First-principles data

compound; symmetry; theory; G-modulus [GPa]; Young's modulus E [GPa]; observed
olivine-type beryllium aluminate; -; DFT (r2SCAN); 163; 398; shear modulus = 160 GPa (chrysoberyl, single crystal, 298 K, isotropic average), Young's modulus = 446 GPa
Ag4Cu5O10; P-1; DFT (r2SCAN); 15; 43; -
As2Bi4Te3; P-3m1; r2SCAN+D4; 21; 53; -
Mn2NTi4; Fd-3m; DFT (r2SCAN); 83; 203; -
IK3O3Te; P3; DFT (r2SCAN); 3; 8; -
B3BaC2N; C2; DFT (r2SCAN); 61; 155; -
HScSe; P-6m2; r2SCAN+rVV10; 79; 188; -
C4FeSc3; Immm; DFT (r2SCAN); 128; 308; -